According to PBEsol ΔSCF on r²SCAN+rVV10 geometries, a surface Ni atom (bonded to 3 Si, and to N of the adsorbate; level with the adsorbate-free surface's top heavy atom) beside reacted NO (split into N (on Ni and Si) and O (on Si)) on pristine (010) facet of Pnma NiSi (smallest lattice constant b) (coverage 0.89 per nm²) (remark: its lab check passed, but had no case like this; the thin slab distorts; the surface is metastable, as it has a lower form; its calibration, in a metal, may not carry over; other products may be lower) has a core-level Ni 2p3/2 binding energy (from the Fermi level, calibrated to one measured line) of 852.61 eV.

According to RPBE, nitrogen at an interstitial site in hexagonal cobalt (Co) [P63/mmc] (ferromagnetic, most stable site, N next to 6 Co, N taken from NH3 with release of H2) (remark: this method missed its lab check on heats of solution) has a solution energy (without zero-point energy) of 1.70 eV and a solution energy (with zero-point energy) of 1.30 eV.

According to DFT-PBEsol, a single adatom of Mo on Cu(100) with one quarter of its top-layer sites taken by Sb (remark: the same calculation in r2SCAN+rVV10 missed its lab check on metal adatoms; the adatom is metastable, as it's lower once it enters or rearranges the surface; the added element's arrangement is assumed) has an adsorption energy from the free atom (negative if bound) of -2.781 eV.

According to DFT-r2SCAN, an O atom (bonded to 2 In and 2 Ga; 3.64 Å from the defect) at an O vacancy (charge +2; the missing O was bonded to 2 In and 1 Ga; nearest metals In at 2.2 Å, Ga at 2.3 Å, In at 2.6 Å, In at 3.0 Å and Ga at 3.4 Å) in amorphous mixed oxide of indium, gallium and zinc in the atomic proportions 3:2:1 (remark: such values missed their lab check; a learned potential made the glass) has a quadrupole coupling C_Q of ¹⁷O of 3.03 MHz and a field-gradient asymmetry η of 0.89.

According to RPBE ΔSCF on r²SCAN+rVV10 geometries, a Br atom (bonded to 3 W of the surface) of reacted HBr (split into Br (on W) and H (on W)) on bare W(110) (coverage 0.88 per nm²) (remark: not checked against measurements; other products may be lower) has a core-level Br 3d5/2 binding-energy shift (relative to Br bonded to H in gaseous HBr, after adding the adsorbate-free surface's work function) of -2.74 eV.

At the optB88-vdW level, O2 adsorbed on bare C54-TiSi2(001) (coverage 0.64 per nm², intact) (remark: the thin slab distorts; the surface is metastable, as it has a lower form; at best metastable, as a reacted form is lower in r2SCAN+rVV10) shows a shortest bond from adsorbate O to surface Ti of 1.90 Å.

At the RPBE//r²SCAN+rVV10 level, the reaction Mg* + Cl* + Hhfac(g) → Mg(hfac)* + HCl(g) at a top Mg atom (originally bonded to 5 Cl) on (10-14) surface of MgCl2 (1.56 nm² cell) (remark: not checked against measurements) shows a reaction energy of the ligand's uptake of 0.55 eV.

At the HSE06 (relaxed in HSE06) level, a single F-for-O substitution in an amorphous oxide with cation composition In:Ga:Zn = 2:1:3 (at an O site originally bonded to In at 2.05 Å, Zn at 2.16 Å, In at 2.28 Å, In at 2.29 Å) (remark: a learned potential made the glass; not checked against measurements; one site in one model) shows a reaction energy of filling the O vacancy (negative if favourable) (from ½F2, charge 0 when empty and +1 when filled, Fermi level at the conduction band minimum) of -4.29 eV and a reaction energy of filling the O vacancy (negative if favourable) (from ½F2, charge +2 when empty and +1 when filled, Fermi level at the conduction band minimum) of -3.73 eV.

According to r²SCAN + Landauer transport, the bcc W(110) / L12 Al3Sc(111) junction (listed from the bottom up, matched at 12:3 surface cells, strained by up to 2.6%, close-packed rows parallel) (remark: this method missed its lab check on sharp joins of pure metals; an idealized interface) has a specific resistance of 2.49 fΩ m², a mean electron reflection probability (incident from the lower W) of 68.8 %, a mean electron reflection probability (incident from the upper Al3Sc) of 55.0 % and a Landauer conductance per area of 0.2484 ×10¹⁵ S/m².

According to PBE0-D3(BJ), gaseous InH2(SiH3) has a In-H distance (centre to ligand) of 1.731 Å, a In-Si distance (centre to ligand) of 2.576 Å, an intrinsic atomic orbital charge on the central In of 0.48 e and a Bader charge on the central In of 0.88 e.

According to PBEsol (partly with r²SCAN force constants) + T-matrix and Boltzmann transport, an erbium atom occupying an aluminum lattice site in wurtzite aluminum nitride [P63mc] (neutral, 1e20 defects/cm³, averaged over directions) (remark: the same calculation in r2SCAN missed its lab check) has a lattice thermal conductivity at 300 K (with only the defect's mass change) of 115 W/(m K) and a lattice thermal conductivity at 300 K (with only the defect's force-constant change) of 174 W/(m K).

According to r²SCAN on r²SCAN+rVV10 geometries, the reaction Si-O + H2O → Si-OH + H-O of one molecule with one Si-O bond in amorphous Na2Si2O5 (at one 1.56 Å bond picked as typical, with the attacked Si bonded to 4 O, and the leaving O to 1 Si and 3 Na at angles of 112°, 113° and 144° to the bond) (remark: barely checked against measurements; a learned potential made the glass; other bonds change too; probably about 0.2 eV too low, to judge by coupled cluster on molecules; the search is unsure in glasses with a metal; includes the molecule's move from another atom, where it may react more easily; the attacked bond doesn't fully break) has an activation barrier (from the molecule's lowest state beside the bond) of 1.53 eV.

According to transition-state theory on rev-vdW-DF2//r²SCAN+rVV10, the reaction [C6H6N]* + Ru(tmm)(CO)3 → [C6H6N]Ru(tmm)(CO)2* + CO (Ru(tmm)(CO)3 = tricarbonyl(trimethylenemethane)ruthenium) at a full inhibitor layer of aniline (bound by aniline + OH* → C6H6N* + H2O; 4.5 per nm²) on a-Al2O3 (7.2 OH/nm²) (1.11 nm² cell, gas at 10 Pa) (remark: not checked against measurements; from a constrained structure, not a true saddle; one patch of a glass that a learned potential made; the slab has a lower form; with estimated vibrations) has a log10 of the rate constant of the reaction from the adsorbed state in s⁻¹ (250 °C) of -57.1.

At the r²SCAN+rVV10 level, an (010)-oriented 180° domain boundary in polar orthorhombic ZrO2, space group Pca2_1 (with the tetragonal pattern kept and the polar layers shifted by half a cell, at +1% biaxial strain across the polar axis) (remark: not checked against measurements) shows a wall energy of 251.6 mJ/m², a barrier for the whole wall to move one step (with oxygen staying in its cation tetrahedron) of 54.5 mJ/m², a field that removes the barrier for the whole wall to move at 0 K (with oxygen staying in its cation tetrahedron) of 3.0 MV/cm, a change in polarization across the wall (with oxygen staying in its cation tetrahedron) of 99.8 μC/cm² and an expansion across the wall of 8 pm.

At the DFT-r2SCAN level, tetragonal (P42/nmc) ZrO2 co-doped with 6.25 at.% Gd and 6.25 at.% Ta (cation basis) (stress-free, one quasi-random Zr28Gd2Ta2O64 cell) (remark: not checked against measurements) shows a shortest edge of the pseudocubic cell of 5.107 Å, a middle edge of the pseudocubic cell of 5.115 Å and a longest edge of the pseudocubic cell of 5.245 Å.

According to DFT-r2SCAN, Ta substituting for Rh at the Σ5 (310)[001] symmetric tilt grain boundary in CsCl-type RhAl (substituting for Rh 2.1 Å from the boundary plane, one solute atom per 0.84 nm²) (remark: not checked against measurements) has a segregation energy from a substitutional site in bulk RhAl (negative if bound) of -0.66 eV.